* amorphous HfO2 with 6.7×10¹⁴ OH/cm², reaction O-H* + Hf(NMe2)4 → O-Hf(NMe2)3* + HNMe2 (Hf(NMe2)4 = tetrakis(dimethylamido)hafnium) at a full inhibitor layer of methanethiol (bound by MeSH + OH* → CH3S* + H2O; 3.3 per nm²), less one molecule per cell,, 1.19 nm² cell, gas at 10 Pa: transition-state theory on rev-vdW-DF2//r²SCAN+rVV10 (remark: not checked against measurements; one patch of a glass that a learned potential made; with estimated vibrations) log10(k/s⁻¹) from the adsorbed state at 250 °C 12.8, log10 of the reaction probability at 250 °C -0.1
* amorphous SiO2 with an OH density of 4.1 per nm², holding the product of O-H* + MoOCl4 → O-MoOCl3* + HCl, reaction MoOCl3* + H2 → MoHCl3(OH)*, 1.45 nm² cell, gas at 10 Pa: transition-state theory on optB88-vdW//r²SCAN+rVV10 (remark: not checked against measurements; one patch of a glass that a learned potential made; the slab has a lower form; with estimated vibrations) log10(k/s⁻¹) from the adsorbed state at 250 °C -11.9
* bare tungsten(110), reaction Mo(C6H6)2 → Mo(C6H6)* + C6H6* at a full inhibitor layer of acetic acid (bound by AcOH → C2H3O2* + ½ H2; 7.4 per nm²), less one molecule per cell,, 1.48 nm² cell, gas at 10 Pa: transition-state theory on optB88-vdW//r²SCAN+rVV10 (remark: not checked against measurements; a lower path may exist; a surface atom is drawn up, over an unknown barrier; from a constrained structure, not a true saddle; the inhibitors move aside, over an unknown barrier; with estimated vibrations) log10(k/s⁻¹) from the adsorbed state at 250 °C -67.1
* NH2/NH-terminated amorphous Si3N4 (4.3 NH2/nm², 4.3 NH/nm²), reaction [C11H19O2]* + HfCl4 → Cl* + [C11H19O2]HfCl3 at a full inhibitor layer of 2,2,6,6-tetramethyl-3,5-heptanedione (enol) (bound by Hthd + NH2* → C11H19O2* + NH3; 1.7 per nm²), 1.16 nm² cell, gas at 10 Pa: transition-state theory on optB88-vdW//r²SCAN+rVV10 (remark: not checked against measurements; from a constrained structure, not a true saddle; its edge-sharing tetrahedra may be unusually reactive; one patch of a glass that a learned potential made; the slab has a lower form; with estimated vibrations) log10(k/s⁻¹) from the adsorbed state at 250 °C -20.6
* amorphous Al2O3 with 7.2×10¹⁴ OH/cm², reaction MoCl5 → MoCl4* + Cl* at a full inhibitor layer of butylphosphonic acid (bound by BuPO3H2 + OH* → PC4H10O3* + H2O; 5.4 per nm²), less one molecule per cell,, 1.11 nm² cell, gas at 10 Pa: transition-state theory on optB88-vdW//r²SCAN+rVV10 (remark: not checked against measurements; an unconfirmed saddle; one patch of a glass that a learned potential made; the reference layer relaxed to a lower form; the slab has a lower form; with estimated vibrations) log10(k/s⁻¹) from the adsorbed state at 400 °C -2.7
* bare Ru(0001), reaction [C6H17N2Si]* + RuCp2 → C5H5* + [C6H17N2Si]Ru(C5H5)* (RuCp2 = bis(cyclopentadienyl)ruthenium) at a full inhibitor layer of bis(dimethylamino)dimethylsilane (bound by SiMe2(NMe2)2 → SiC6H17N2* + ½ H2; 1.9 per nm²), 1.57 nm² cell, gas at 10 Pa: transition-state theory on rev-vdW-DF2//r²SCAN+rVV10 (remark: not checked against measurements; an unconfirmed saddle; with estimated vibrations) log10(k/s⁻¹) from the adsorbed state at 250 °C -9.8